Computed values

BiSb3SeTe5 in Cm, #8 | rev-vdW-DF2 | heat of formation -0.17 eV atom⁻¹
ordered PbSnSe0.5TeS0.5 in Pm, #6 | LDA (remark: doubtful: it includes the strain energy of another functional's geometry) | heat of formation -0.39 eV atom⁻¹